Computed values

Formula & System & Theory & Remark & Energy to split into supported clusters of 3 and 3 atoms [eV] \\
\hline
Nb_6 on clean TiC(100) & most favorable adsorption geometry found, cluster unreacted with the surface & r²SCAN+rVV10 & this method missed its lab check; rests on an intact structure that is metastable against reacting with the surface & 2.30 \\